{"formula": "Ag2ClI", "sg": "R-3m", "xc": "DFT-PBEsol", "theoretical smallest direct gap [eV]": 0.481}
{"formula": "ZrGeO4", "sg": "I-4m2", "case": "+3% biaxial strain in the (110) plane, other dimensions held", "xc": "DFT-r2SCAN", "theoretical smallest direct gap [eV]": 3.370}
{"formula": "aphthitalite (K3NaS2O8)", "xc": "optB88-vdW", "theoretical smallest direct gap [eV]": 5.699}
{"formula": "Mo4SSe6Te", "sg": "Pm", "xc": "PBE+D3(BJ)", "theoretical smallest direct gap [eV]": 1.013}
{"formula": "HfSiO4", "sg": "P6_3mc", "xc": "DFT-PBE", "theoretical smallest direct gap [eV]": 4.803}
{"formula": "Li2SrSnS4", "sg": "I-42m", "case": "at 1 GPa", "xc": "GW (G0W0@PBEsol)", "theoretical smallest direct gap [eV]": 3.918, "experiment": "Li2SrSnS4 (tetragonal, I-42m) at ambient pressure: band gap 3.1 eV"}
{"formula": "AlPS2Te2", "sg": "C2", "xc": "PBE+D3", "theoretical smallest direct gap [eV]": 0.658}
{"formula": "HfSSe", "sg": "C2/m", "xc": "HSE06@PBE", "theoretical smallest direct gap [eV]": 1.232}